DFT results

compound & symmetry & case & measured & method & remark & net magnetic moment μ [μB/atom] \\
\hline
TaFe2Pt & P4/mmm & - & - & WC & - & 0.66 \\
Sr$_2$MnZnO$_2$SeS & No. 156 & superlattice period 1 + 1 & - & rSCAN & - & 0.62 \\
Fe-Ni-Pd compound Fe$_2$Ni$_5$Pd$_5$ & No. 51 & superlattice period 2 + 2 & - & r²SCAN & - & 0.98 \\
holmium cesium selenide HoCsSe$_2$ & No. 166 & - & - & TASK & - & 1.00 \\
Cu$_3$FeSe$_2$S$_2$ & No. 111 & superlattice period 2 + 2 & - & HSE & - & 0.38 \\
sodium iron trifluoride & No. 63 & - & - & HSE & - & 0.80 \\
Mo-Ir-Co compound MoIr$_2$Co & No. 40 & - & - & BEEF-vdW & - & 0.19 \\
barium iron ruthenium oxide Ba$_2$FeRuO$_6$ & No. 225 & - & - & LAK & - & 0.80 \\
Mn2FeIr2CoAl2 & P-4m2 & - & - & r²SCAN & - & 1.39 \\
manganese cadmium selenide MnCdSe$_2$ & No. 164 & superlattice period 3 + 3 & - & HSE & not the ground state & 1.25 \\
chromium sulfide chloride & - & freestanding sheet, bilayer, one layer rotated by 180°, Cl directly above Cr & - & DFT-LDA & - & 1.00 \\
Fe-Co-Pd-Ni compound Fe$_2$CoPdNi$_4$ & No. 123 & superlattice period 1 + 1 & - & MS1 & - & 1.40 \\
eta carbide (Fe$_2$C) & - & - & Fe2C (χ, C2/c): saturation moment per atom 1.17 μB & HSEsol & - & 1.41 \\
NbVTe4 & P-3m1 & 4 + 4 superlattice & - & r2SCAN+D3(BJ) & - & 0.22 \\
Rh-Fe-Ir compound Rh$_6$FeIr & No. 187 & superlattice period 1 + 1 & - & LDA (VWN) & - & 0.48 \\
cesium molybdenum iodide Cs$_2$MoI$_6$ & No. 164 & - & - & MS-PBEl & - & 0.22 \\